First-principles data

formula  symmetry  case  functional  remark  surface energy [J m⁻²]
anhydrite (CaSO4)  Cmcm  (1 0 0) facet  r2SCAN  -  0.35
Ga2AlN3  Imm2  (0 1 0) facet  r2SCAN  -  2.04
Hf5As4  P63/mcm  (11-22) facet  r2SCAN  -  1.07
W3Ni2CP  Fd-3m  (3 3 1) facet, no spin  r2SCAN  -  2.78
Lu2Hf3  P21/m  (1 0 0) facet  r2SCAN  -  1.46
NaCuZnTe2  P3m1  (10-12) facet  r2SCAN  may be polar  0.29
Ru2PtGa4  Amm2  (0 0 1) facet  r2SCAN  -  1.15
W2FeNiB2  Pmn21  (0 0 1) facet  r2SCAN  -  3.12
GdBi7MnGe7Te20  Cm  (1 1 -2) facet  r2SCAN+rVV10  -  0.37
pyrochlore Gd2Mn2O7  -  (1 1 0) facet  r2SCAN  may be polar  1.43
Ca3Pd12Ag  Im-3m  (321) surface  r2SCAN+rVV10  -  1.62
Mg9MnO10  Cmmm  (1 0 0) facet  r2SCAN  -  0.93